Simulation summary

Formula  Symmetry  Case  Functional  Remark  Result
reaction H2* → 2 H* on Si-terminated MnP-type RhSi(011) (axes b < a < c)  -  -  RPBE//rev-vdW-DF2  DFT didn't follow the whole path  activation barrier from the adsorbed reactant 0.39 eV; energy of the transition state relative to the gas-phase reactant 0.40 eV
surface step TiF4* + AlCl3* → AlCl3F* + TiF3* on the aluminum-terminated (110) face of Al3Ti  -  -  RPBE//rev-vdW-DF2  -  activation barrier from the separately adsorbed reactants 1.04 eV
substitutional N on the O site in amorphous In-Ga-O (In:Ga = 1:2)  -  at an O site originally bonded to Ga at 1.85 Å, In at 2.12 Å, In at 2.19 Å, Ga at 2.21 Å, Fermi level at the conduction band minimum, against ½N2 and ½O2  r2SCAN  a learned potential made the glass; not checked against measurements, and a related check on crystals missed; a single hole may be bound too weakly; one site in one model; a lower form of another sort isn't counted; the holes would rather be in the valence band  formation energy (charge 0) 5.53 eV
adsorbate-free α-Al2O3(0001)  -  reaction Al* + SiCl4(g) → [1 Si in Al's place, with 1 Cl adsorbed]* + AlCl3(g) at a top Al atom (originally bonded to 3 O), periodic surface cell, 1.37 nm² in area  HSE06-D3(BJ)//r2SCAN+rVV10  not checked against measurements  reaction energy of the conversion -1.77 eV
a-InGaZnO4  -  O atom (of a hydroxyl; neighbours Zn at 2.00 Å (which has 4 O), In at 2.17 Å (5 O); H at 0.970 Å; 0.97 Å from the defect) at interstitial H (charge +1; as a hydroxyl; nearest metals Zn at 2.4 Å, Ga at 2.5 Å, In at 2.8 Å, In at 2.9 Å and Zn at 2.9 Å)  r2SCAN  such values missed their lab check; a learned potential made the glass; includes a lasting rearrangement of the glass  quadrupole coupling C_Q of ¹⁷O -5.69 MHz; field-gradient asymmetry η 0.39
carbon interstitial in the asymmetric 61.9° (1 -5 5)/(-7 -1 1) coincidence boundary (Σ17) of bcc molybdenum  -  site ranked 54 of 64 by stability with a machine-learned interatomic potential (1 = most stable), 0.71 solute atoms/nm²  PBEsol  not checked against measurements  segregation energy from its most stable site in bulk Mo (negative if bound) -0.15 eV
m-HfO2  -  hafnium-site lithium (Li(Hf)), charge state -3  PBEsol  -  distance from Li to O (the nearest O) 1.93 Å; distance from Li to O (the 2nd nearest O) 2.02 Å; distance from Li to O (the 3rd nearest O) 2.15 Å; distance from Li to O (the 4th nearest O) 2.29 Å; distance from Li to O (the 5th nearest O) 2.38 Å; distance from Li to O (the 6th nearest O) 2.48 Å
atomic O adsorbed on TiN(111), with a full layer of F in the places of the next N  -  θ = 1.08 nm⁻²  r2SCAN+rVV10  not checked against measurements; an idealized termination; a bond of the surface opens  adsorption energy (negative if bound) -6.18 eV; adsorption energy (against half a free O2 molecule) -3.35 eV
SiMe2Cl2 adsorbed on Si0.5Ge0.5(100)-(2×1), with one H on each dimer atom  -  associative (non-dissociative) adsorption at 0.82 nm⁻²  ωB97M-V//r2SCAN+rVV10  not checked against measurements; one random arrangement of the alloy  adsorption energy (negative if bound) -0.44 eV
gas-phase reaction Ti(OMe)4(py) → Ti(OMe)4 + pyridine  -  py: pyridine  ωB97M(2)//PBE0-D3(BJ)  not checked against measurements  bond dissociation enthalpy at 298 K 55.8 kJ/mol
dried amorphous SiO2, with strained, exposed Si and 1.4 free OH per nm²  -  surface Si atom (bonded to 3 O, and to Br of the adsorbate; 1.5 Å below the adsorbate-free surface's top heavy atom) beside reacted HfBr4 (split into Br3Hf (on O and Si) and Br (on Si)), coverage 0.69 per nm²  HSE06 ΔSCF on r2SCAN+rVV10 geometries  its lab check passed, but had no case like this; one small patch, and a learned potential made the glass; the surface is metastable, as it has a lower form; other products may be lower  core-level Si 2p3/2 binding energy (from the vacuum level of the adsorbate-free surface, calibrated to one measured line) 109.55 eV; core-level Si 2p3/2 binding-energy shift (relative to the substrate's own line) 0.70 eV
RhPb  P6/mmm  r2SCAN structure  LAK + Boltzmann transport with a constant relaxation time  the same calculation in r2SCAN missed its lab check on Hall coefficients for a constant mean free path; so anisotropic that a polycrystal's value can lie far from the mean  ordinary weak-field Hall coefficient at 295 K (negative if electron-like) (field along a) 2.79 ×10⁻¹⁰ m³/C; ordinary weak-field Hall coefficient at 295 K (negative if electron-like) (field along c) -12.6 ×10⁻¹⁰ m³/C; ordinary weak-field Hall coefficient at 295 K (negative if electron-like) (averaged over directions) -2.34 ×10⁻¹⁰ m³/C